First-principles data

MACE-MPA-0 (machine-learned potential) gives FeRh2In (P4/mmm, #123) (uniaxially strained by -1.5% along [100]) a min. optical phonon freq. at Γ (imag. as negative) of 103.4 cm-1. hybrid DFT (HSE06) gives AgSO4 (P-1, #2) (under biaxial strain of +1.5% in the (010) plane) (remark: doubtful) a computed smallest direct gap of 1.362 eV. PET-OMat-S (machine-learned potential) predicts that Au3TaTe4 (P-43m, #215) has a heat of formation of -0.25 eV/atom. r²SCAN+SOC gives Nb3Mo3SnGe (R3) an average volume per atom of 16.7 Å³ per atom. GFN1-xTB (tight binding) predicts that ZrSi4C5 (P3m1, #156) has an electron band mass of 5.02 m₀. DFT (PBEsol) predicts that Zr2CSb (R-3m, #166) has an average volume per atom of 17.7 Å³ per atom. OFR2 predicts that Sr2Pt2Al (Immm, #71) (remark: doubtful: it includes the strain energy of another functional's geometry) has a heat of formation of -0.88 eV/atom. DFT (LDA) gives Sc6NiRu2Ir3 (C2/m, #12) a N(E) within ~0.4 eV of EF of 0.367 states/eV per atom.